Relaxed structures from a DFT study of the C vacancy at the 90° Shockley partial in C (Fd-3m)

They can include metastable forms and reference structures, such as a clean host or a free molecule. Learned potentials proposed many of the starting structures, and made any amorphous part.

The defect in the dipole's cell (C575), relaxed in r2SCAN:
575
Lattice="12.3639 -12.4029 0.0097 13.8274 12.4029 -0.0127 0 0 10.0687" pbc="T T T"
C 12.914 -10.569 0.011
C 14.329 -10.036 0.014
C 9.898 -8.531 0.01
C 14.273 -8.491 0.011
C 11.354 -7.996 0.01
C 15.699 -7.958 0.008
C 6.915 -6.466 0.014
C 11.336 -6.442 0.01
C 15.69 -6.431 0.008
C 8.39 -5.931 0.005
C 12.799 -5.924 0.01
C 12.823 -4.378 0.011
C 17.155 -4.402 0.009
C 14.293 -3.868 0.01
C 18.601 -3.919 0.019
C 5.4 -3.849 0.004
C 9.898 -3.844 0.008
C 18.65 -2.391 0.04
C 9.963 -2.288 0.011
C 14.366 -2.326 0.011
C 2.356 -1.814 0.012
C 11.484 -1.789 0.011
C 15.842 -1.823 0.009
C 15.985 -0.281 0.003
C 2.188 -0.246 0.028
C 11.636 -0.244 0.021
C 17.511 0.211 -0.002
C 0.695 0.264 0.008
C 4.978 0.318 0.045
C 13.125 0.262 0.011
C 13.26 1.807 0.011
C 17.675 1.755 0.014
C 22.336 1.75 -0.005
C 4.831 1.894 0.006
C 9 1.929 0.018
C 14.749 2.315 0.011
C 23.787 2.321 -0.003
C 10.434 2.376 0.007
C 19.255 3.816 0.026
C 10.488 3.902 0.003
C 14.818 3.86 0.008
C 20.745 4.345 0.009
C 11.935 4.395 0.003
C 16.301 4.367 0.01
C 11.956 5.927 -0.002
C 16.318 5.922 0.005
C 9.078 6.442 -0.001
C 13.4 6.441 -0.002
C 17.788 6.442 0.006
C 9.072 7.958 0.005
C 13.381 7.982 -0.007
C 17.767 8.009 -0.002
C 14.819 8.506 -0.005
C 14.752 10.053 -0.008
C 20.074 -1.924 0.107
C 19.225 2.237 0.056
C 8.779 0.447 0.175
C 20.365 -0.439 0.462
C 7.274 0.458 0.843
C 21.874 -0.442 1.086
C 6.946 1.945 1.138
C 7.662 -3.815 1.235
C 7.675 -2.233 1.205
C 22.112 -1.941 1.245
C 24.716 0.244 1.228
C 8.328 2.475 1.248
C 5.481 4.46 1.229
C 11.223 7.967 1.249
C 12.646 8.493 1.248
C 12.584 10.035 1.239
C 13.996 10.568 1.245
C 13.84 12.137 1.241
C 10.734 -10.59 1.26
C 12.164 -10.053 1.267
C 12.1 -8.507 1.268
C 16.423 -8.468 1.26
C 9.14 -8.03 1.269
C 13.54 -7.982 1.268
C 9.125 -6.452 1.266
C 13.524 -6.439 1.268
C 17.843 -6.437 1.253
C 19.286 -5.955 1.261
C 6.177 -5.94 1.272
C 10.601 -5.927 1.269
C 14.971 -5.923 1.267
C 19.294 -4.456 1.272
C 10.619 -4.366 1.269
C 14.996 -4.388 1.268
C 6.169 -4.348 1.261
C 20.724 -3.969 1.299
C 12.106 -3.86 1.27
C 16.448 -3.89 1.267
C 20.723 -2.476 1.331
C 16.51 -2.353 1.271
C 3.127 -2.321 1.272
C 12.177 -2.313 1.273
C 17.956 -1.877 1.281
C 4.587 -1.761 1.282
C 13.67 -1.805 1.27
C 9.268 -1.74 1.252
C 13.8 -0.26 1.27
C 18.078 -0.314 1.276
C 4.432 -0.199 1.341
C 9.52 -0.19 1.314
C 15.29 0.246 1.264
C 2.885 0.293 1.3
C 10.979 0.282 1.287
C 19.886 1.699 1.35
C 11.106 1.831 1.272
C 15.445 1.789 1.272
C 2.707 1.856 1.266
C 21.52 2.216 1.27
C 12.57 2.329 1.27
C 16.967 2.288 1.279
C 4.097 2.404 1.258
C 17.026 3.842 1.274
C 21.484 3.815 1.263
C 12.639 3.871 1.264
C 8.347 3.961 1.255
C 18.522 4.343 1.283
C 9.786 4.426 1.258
C 14.104 4.38 1.265
C 9.8 5.938 1.258
C 14.126 5.925 1.26
C 18.53 5.925 1.269
C 11.237 6.44 1.255
C 15.585 6.442 1.261
C 15.564 7.995 1.256
C 17.019 8.527 1.257
C 19.525 0.156 1.508
C 7.372 -0.158 2.318
C 22.497 0.197 2.423
C 6.204 2.47 2.434
C 12.917 -10.569 2.526
C 14.33 -10.035 2.531
C 9.9 -8.53 2.525
C 14.273 -8.494 2.527
C 11.355 -7.996 2.526
C 15.698 -7.967 2.524
C 6.916 -6.466 2.53
C 11.337 -6.443 2.526
C 15.686 -6.441 2.524
C 8.39 -5.926 2.522
C 12.798 -5.926 2.527
C 17.124 -5.938 2.517
C 12.822 -4.38 2.528
C 17.14 -4.427 2.524
C 8.396 -4.34 2.513
C 18.578 -3.963 2.524
C 14.288 -3.872 2.527
C 5.432 -3.819 2.524
C 9.893 -3.837 2.528
C 18.596 -2.478 2.538
C 22.827 -2.407 2.508
C 9.947 -2.278 2.534
C 14.359 -2.329 2.529
C 5.389 -2.22 2.515
C 2.348 -1.816 2.524
C 11.477 -1.785 2.537
C 15.822 -1.832 2.528
C 7.022 -1.698 2.452
C 15.945 -0.282 2.526
C 24.033 -0.294 2.466
C 2.182 -0.246 2.532
C 17.4 0.19 2.51
C 0.701 0.264 2.512
C 13.124 0.263 2.542
C 13.26 1.807 2.532
C 22.333 1.759 2.495
C 4.805 1.942 2.524
C 8.968 1.878 2.517
C 14.749 2.314 2.531
C 23.79 2.319 2.504
C 10.419 2.353 2.526
C 10.48 3.89 2.519
C 14.819 3.861 2.526
C 6.201 3.966 2.471
C 20.751 4.346 2.529
C 11.932 4.388 2.52
C 16.303 4.368 2.529
C 7.632 4.454 2.506
C 11.954 5.922 2.515
C 16.32 5.927 2.522
C 7.64 5.952 2.515
C 9.084 6.433 2.521
C 13.4 6.438 2.516
C 17.795 6.45 2.524
C 9.082 7.936 2.529
C 13.381 7.98 2.509
C 17.777 8.027 2.516
C 10.502 8.465 2.51
C 14.817 8.504 2.511
C 14.749 10.051 2.506
C 11.849 10.546 2.493
C 19.978 -1.952 2.628
C 11.628 -0.242 2.553
C 8.826 0.318 2.555
C 17.654 1.743 2.557
C 19.243 2.236 2.594
C 19.258 3.815 2.56
C 5.026 0.446 2.696
C 19.648 -0.465 2.936
C 6.52 0.453 3.376
C 18.151 -0.45 3.64
C 21.957 -0.323 3.708
C 24.73 0.245 3.741
C 6.848 1.933 3.67
C 10.735 -10.591 3.776
C 12.165 -10.054 3.784
C 12.1 -8.507 3.786
C 16.421 -8.464 3.787
C 9.154 -8.012 3.787
C 13.539 -7.983 3.786
C 9.134 -6.445 3.783
C 13.523 -6.441 3.786
C 17.844 -6.438 3.773
C 19.286 -5.951 3.783
C 6.177 -5.942 3.789
C 10.605 -5.923 3.785
C 14.969 -5.927 3.784
C 6.169 -4.351 3.781
C 10.623 -4.365 3.785
C 14.992 -4.395 3.786
C 19.295 -4.449 3.789
C 20.732 -3.969 3.797
C 12.109 -3.859 3.787
C 16.439 -3.903 3.784
C 7.658 -3.816 3.771
C 20.724 -2.468 3.82
C 16.495 -2.378 3.787
C 3.117 -2.329 3.779
C 12.181 -2.314 3.791
C 7.667 -2.23 3.753
C 17.928 -1.934 3.773
C 22.098 -1.901 3.755
C 4.555 -1.762 3.778
C 13.673 -1.806 3.79
C 9.229 -1.741 3.812
C 13.811 -0.261 3.797
C 4.283 -0.191 3.839
C 15.298 0.244 3.791
C 2.835 0.287 3.803
C 10.932 0.289 3.824
C 11.097 1.831 3.792
C 15.447 1.789 3.794
C 2.702 1.859 3.784
C 12.569 2.327 3.788
C 16.964 2.286 3.796
C 21.581 2.288 3.789
C 4.096 2.419 3.785
C 8.292 2.394 3.759
C 17.027 3.841 3.791
C 21.521 3.845 3.782
C 8.33 3.922 3.765
C 12.638 3.87 3.782
C 18.523 4.344 3.801
C 9.778 4.404 3.775
C 14.105 4.378 3.783
C 5.483 4.455 3.751
C 9.797 5.921 3.775
C 14.126 5.924 3.777
C 18.531 5.925 3.787
C 11.238 6.43 3.771
C 15.585 6.44 3.778
C 11.227 7.956 3.765
C 15.563 7.993 3.772
C 12.65 8.49 3.765
C 17.014 8.523 3.773
C 12.592 10.035 3.757
C 14.003 10.568 3.762
C 13.853 12.137 3.752
C 9.374 -0.195 3.861
C 20.516 0.164 3.941
C 20.13 1.715 3.856
C 6.427 -0.178 4.831
C 12.915 -10.569 5.047
C 14.329 -10.036 5.05
C 9.905 -8.526 5.046
C 14.273 -8.492 5.046
C 11.357 -7.994 5.046
C 15.698 -7.96 5.043
C 6.918 -6.466 5.049
C 11.338 -6.441 5.045
C 15.689 -6.433 5.043
C 8.392 -5.929 5.04
C 12.799 -5.924 5.046
C 17.13 -5.927 5.036
C 8.401 -4.35 5.03
C 12.823 -4.378 5.047
C 17.151 -4.408 5.042
C 14.292 -3.87 5.046
C 18.597 -3.926 5.047
C 5.401 -3.849 5.039
C 9.899 -3.843 5.043
C 22.832 -2.425 5.011
C 5.341 -2.292 5.028
C 9.964 -2.288 5.046
C 14.365 -2.326 5.048
C 2.356 -1.813 5.047
C 11.486 -1.789 5.048
C 15.839 -1.83 5.044
C 6.796 -1.724 4.963
C 16.015 -0.289 5.026
C 24.084 -0.29 4.999
C 17.569 0.191 4.998
C 22.641 0.187 4.956
C 0.697 0.265 5.046
C 17.707 1.733 5.029
C 13.263 1.806 5.049
C 22.366 1.756 5.034
C 4.83 1.893 5.04
C 14.753 2.312 5.049
C 23.801 2.326 5.035
C 10.434 2.376 5.043
C 6.206 2.451 4.967
C 10.488 3.9 5.038
C 14.82 3.858 5.044
C 6.197 3.957 5
C 20.754 4.345 5.043
C 7.631 4.444 5.022
C 11.935 4.394 5.038
C 16.304 4.363 5.046
C 7.639 5.947 5.027
C 11.957 5.925 5.034
C 16.319 5.921 5.04
C 9.084 6.428 5.033
C 13.401 6.44 5.033
C 17.789 6.442 5.041
C 9.084 7.932 5.036
C 13.383 7.982 5.028
C 17.767 8.009 5.034
C 10.506 8.457 5.016
C 14.82 8.506 5.03
C 14.753 10.053 5.027
C 11.857 10.541 5.009
C 18.639 -2.401 5.053
C 20.087 -1.96 5.095
C 2.189 -0.246 5.064
C 11.639 -0.244 5.06
C 4.977 0.318 5.08
C 13.132 0.261 5.052
C 9 1.929 5.053
C 19.265 2.204 5.076
C 19.27 3.804 5.059
C 8.779 0.447 5.21
C 20.414 -0.489 5.343
C 7.274 0.458 5.878
C 21.898 -0.456 6.085
C 7.675 -2.233 6.239
C 6.946 1.945 6.173
C 10.736 -10.591 6.301
C 12.165 -10.053 6.305
C 12.101 -8.506 6.304
C 16.423 -8.467 6.295
C 9.141 -8.033 6.305
C 13.54 -7.981 6.304
C 9.126 -6.453 6.301
C 13.525 -6.438 6.304
C 17.843 -6.434 6.288
C 19.285 -5.952 6.297
C 6.178 -5.941 6.307
C 10.601 -5.928 6.304
C 14.974 -5.921 6.302
C 10.62 -4.366 6.304
C 15 -4.385 6.304
C 19.297 -4.449 6.303
C 6.169 -4.348 6.295
C 20.736 -3.989 6.312
C 12.109 -3.859 6.306
C 16.454 -3.885 6.302
C 7.662 -3.815 6.27
C 20.735 -2.5 6.329
C 3.127 -2.321 6.308
C 12.181 -2.312 6.31
C 16.522 -2.347 6.303
C 17.97 -1.87 6.302
C 22.125 -1.947 6.262
C 4.587 -1.761 6.317
C 13.678 -1.804 6.309
C 9.268 -1.74 6.287
C 13.822 -0.263 6.309
C 18.174 -0.337 6.314
C 9.52 -0.19 6.349
C 15.339 0.244 6.303
C 24.72 0.242 6.276
C 2.885 0.294 6.336
C 10.98 0.282 6.323
C 11.106 1.831 6.307
C 15.467 1.784 6.304
C 2.708 1.856 6.302
C 21.527 2.206 6.304
C 12.572 2.329 6.305
C 16.992 2.273 6.307
C 4.097 2.405 6.293
C 8.328 2.475 6.283
C 17.037 3.833 6.303
C 21.487 3.811 6.297
C 12.64 3.871 6.299
C 8.347 3.96 6.291
C 18.531 4.332 6.314
C 9.787 4.424 6.295
C 14.106 4.379 6.299
C 5.481 4.461 6.265
C 9.802 5.934 6.295
C 14.126 5.925 6.295
C 18.534 5.921 6.301
C 11.238 6.439 6.291
C 15.586 6.441 6.295
C 11.225 7.965 6.285
C 15.565 7.995 6.291
C 12.648 8.492 6.284
C 17.019 8.528 6.292
C 12.587 10.033 6.276
C 13.997 10.567 6.283
C 13.842 12.136 6.285
C 4.432 -0.199 6.377
C 19.61 0.074 6.36
C 19.936 1.642 6.386
C 7.372 -0.158 7.352
C 8.395 -4.341 7.548
C 22.819 -2.406 7.541
C 5.389 -2.22 7.549
C 20.032 -1.979 7.531
C 7.022 -1.698 7.486
C 24.009 -0.302 7.511
C 22.423 0.185 7.459
C 22.309 1.745 7.536
C 23.78 2.31 7.544
C 6.204 2.471 7.469
C 6.202 3.968 7.505
C 7.632 4.456 7.541
C 13.38 7.98 7.545
C 17.778 8.026 7.55
C 10.498 8.468 7.545
C 14.817 8.504 7.547
C 14.748 10.051 7.543
C 11.842 10.545 7.53
C 12.917 -10.568 7.563
C 14.331 -10.034 7.567
C 9.894 -8.536 7.561
C 14.274 -8.491 7.562
C 11.353 -7.999 7.562
C 15.701 -7.963 7.559
C 6.916 -6.469 7.564
C 11.336 -6.444 7.562
C 15.691 -6.434 7.559
C 8.389 -5.928 7.557
C 12.799 -5.925 7.562
C 17.131 -5.926 7.552
C 12.825 -4.378 7.563
C 17.153 -4.406 7.558
C 14.297 -3.866 7.563
C 18.592 -3.931 7.559
C 5.432 -3.819 7.558
C 9.893 -3.837 7.563
C 18.644 -2.4 7.556
C 9.947 -2.278 7.568
C 14.373 -2.324 7.566
C 2.348 -1.816 7.56
C 11.479 -1.785 7.571
C 15.853 -1.821 7.567
C 16.009 -0.282 7.574
C 2.182 -0.246 7.57
C 11.631 -0.243 7.586
C 17.539 0.207 7.586
C 0.7 0.264 7.552
C 8.825 0.318 7.59
C 13.133 0.262 7.574
C 17.692 1.745 7.589
C 13.265 1.806 7.564
C 4.806 1.943 7.559
C 8.968 1.878 7.552
C 19.246 2.207 7.621
C 14.758 2.312 7.562
C 10.419 2.353 7.56
C 19.265 3.802 7.585
C 10.48 3.891 7.555
C 14.823 3.859 7.558
C 20.749 4.339 7.561
C 11.932 4.389 7.555
C 16.307 4.364 7.559
C 11.953 5.923 7.551
C 16.322 5.925 7.554
C 7.639 5.957 7.55
C 9.082 6.437 7.557
C 13.399 6.438 7.551
C 17.796 6.448 7.556
C 9.079 7.944 7.561
C 5.027 0.446 7.731
C 6.52 0.454 8.41
C 21.824 -0.355 8.734
C 6.849 1.934 8.704
C 10.724 -10.594 8.811
C 12.16 -10.056 8.819
C 12.098 -8.508 8.82
C 16.422 -8.461 8.821
C 9.144 -8.022 8.821
C 13.54 -7.982 8.821
C 9.129 -6.45 8.817
C 13.525 -6.438 8.82
C 17.846 -6.432 8.807
C 6.176 -5.943 8.822
C 10.602 -5.926 8.819
C 14.974 -5.92 8.818
C 19.286 -5.941 8.816
C 6.169 -4.352 8.815
C 10.621 -4.367 8.819
C 15.002 -4.384 8.82
C 19.294 -4.431 8.822
C 12.109 -3.859 8.821
C 16.459 -3.882 8.82
C 20.718 -3.94 8.826
C 7.658 -3.816 8.805
C 20.703 -2.401 8.831
C 3.117 -2.33 8.813
C 12.183 -2.314 8.823
C 16.533 -2.347 8.825
C 7.667 -2.23 8.787
C 18.005 -1.864 8.834
C 22.078 -1.889 8.789
C 4.555 -1.762 8.812
C 13.678 -1.804 8.822
C 9.228 -1.741 8.846
C 18.206 -0.366 8.842
C 13.817 -0.26 8.824
C 15.311 0.247 8.821
C 24.708 0.242 8.776
C 2.836 0.287 8.838
C 11.097 1.831 8.825
C 15.452 1.79 8.824
C 2.703 1.86 8.818
C 12.57 2.327 8.82
C 16.967 2.29 8.829
C 21.546 2.26 8.826
C 4.097 2.421 8.819
C 8.292 2.395 8.793
C 17.027 3.842 8.823
C 21.503 3.831 8.817
C 8.329 3.924 8.799
C 12.639 3.871 8.815
C 18.522 4.344 8.83
C 9.776 4.408 8.81
C 14.105 4.378 8.815
C 5.484 4.459 8.785
C 9.794 5.928 8.811
C 14.126 5.924 8.81
C 18.53 5.924 8.817
C 11.235 6.434 8.807
C 15.585 6.439 8.811
C 11.221 7.96 8.801
C 15.563 7.992 8.806
C 12.646 8.492 8.8
C 17.015 8.523 8.806
C 12.584 10.035 8.793
C 13.998 10.567 8.797
C 13.844 12.136 8.788
C 4.284 -0.191 8.873
C 9.374 -0.195 8.894
C 10.931 0.289 8.856
C 20.051 1.694 8.908
C 20.225 0.168 9.133
C 6.428 -0.177 9.865
C 6.796 -1.724 9.997
C 24.046 -0.292 10.022
C 22.565 0.186 9.981
C 6.206 2.451 10.001
C 6.197 3.958 10.033
C 11.842 10.544 10.042
C 17.132 -5.923 10.069
C 8.4 -4.351 10.063
C 22.814 -2.417 10.05
C 5.341 -2.292 10.062
C 7.631 4.447 10.054
C 7.638 5.952 10.06
C 10.497 8.467 10.052
